At the ωB97X-D3(BJ) level, gaseous RhCp(vtms)(CO)⁻ (doublet, anion of: carbonyl(cyclopentadienyl)(vinyltrimethylsilane)rhodium) shows a Hirshfeld spin population on the vinyltrimethylsilane ligand of 0.01 and a Hirshfeld spin density on the CO ligand of 0.33.